Simulation summary

| compound | space group | functional | remark | ΔH$_f$ [eV atom⁻¹] |
|---|---|---|---|---|
| TaHf$_2$C$_2$N | I4mm, no. 107 | DFT-PBEsol | - | -1.21 |
| AgLiPdY$_3$ | I4/mmm, no. 139 | DFT-HSE06 | - | -0.44 |
| Cu$_4$BaSb$_2$ | Cmmm, no. 65 | MACE-MPA-0 (machine-learned potential) | - | -0.26 |
| Hf$_2$NbTa$_3$C$_6$ | P3m1, no. 156 | PET-OMAD-S (machine-learned potential) | - | -0.83 |
| Pd$_2$Te | P6$_3$/mmc, no. 194 | r²SCAN+rVV10 | - | -0.25 |
| Li$_2$Au$_4$YLa$_5$ | I4mm, no. 107 | DFT-HSE06 | - | -0.53 |
| Zr$_4$CN$_3$ | Pmmm, no. 47 | DFT-r2SCAN | - | -1.80 |
| stannite CdCu$_2$SiTe$_4$ | I$\bar{4}$2m, no. 121 | N12 | - | -0.14 |
| InSc$_4$GeC$_2$ | P$\bar{6}$m2, no. 187 | DFT-r2SCAN | - | -0.76 |
| SnIn$_2$Se | I$\bar{4}$2d, no. 122 | DFT-PBEsol | - | -0.17 |
| ZrSSe | P-3m1 | DFT (LDA) | - | -1.54 |
| Ga$_2$MgSe$_4$ | P$\bar{4}$2m, no. 111 | DFT-HSE06 | - | -0.91 |
| KRb2Nb3O9 | P3m1 | DFT-r2SCAN | - | -2.77 |
| AgCuIn2 | I4/mmm | DFT (LDA) | doubtful: it includes the strain energy of another functional's geometry | 0.12 |
| MgGa2HfO6 | R3 | BLYP | - | -2.58 |
| ScAg$_2$CsP$_2$O$_8$ | P$\bar{3}$m1, no. 164 | DFT-r2SCAN | - | -2.25 |